DFT results

According to PET-MAD (a learned potential, unrelaxed), gallium replacing silicon at site 1 (surrounded by 2 Ge and 2 Si) in atomic layer 3 of sample 3 of an amorphous Ti0.50(Si,Ge)0.50 contact on Si0.5Ge0.5 has an impurity segregation energy from the bulk of 0.0643 eV.
At the r2SCAN (VASP, relaxed, force limit: 0.01, spin orbit: False) level, a substitutional tin impurity at the amorphous-Ti0.50Si0.50-on-Si contact (sample 9, atomic plane 2, Si site 4, first shell of 2 Ti and 4 Si) shows an impurity segregation energy from the bulk of -0.595 eV, a change in n-type Schottky barrier height of 0.131 eV and a volume increase due to the dopant of 7.21 Å³.
At the r2SCAN (VASP, relaxed) level, arsenic replacing silicon at site 2 (surrounded by 2 Ge and 2 Si) in atomic layer 2 of sample 3 of an amorphous Ti0.50(Si,Ge)0.50 contact on Si0.5Ge0.5 shows an impurity segregation energy from the bulk of -0.842 eV, a change in n-type Schottky barrier height of -0.0957 eV and a volume increase due to the dopant of 8.27 Å³.
At the r2SCAN (VASP, relaxed) level, B_Si at the a-Ti0.50(Si,Ge)0.50/Si0.5Ge0.5 contact (wide sample 6, layer 3, site 3, nearest neighbors: 4 Si) shows an impurity segregation energy from the bulk of -0.0806 eV, a change in n-type Schottky barrier height of 0.260 eV and a volume increase due to the dopant of -16.7 Å³.